Q: What does r2SCAN+D3(BJ) give for a nanosheet of antimony phosphide (SbP) in R3m, #160 (N = 5 layers)?
A: The cleavage energy is 0.7 J/m².

Q: What does HISS give for a (001) film of Hf2Zn3 (about 8 Å thick, with Hg for the outermost Zn)?
A: The theoretical band gap is 0.0 eV.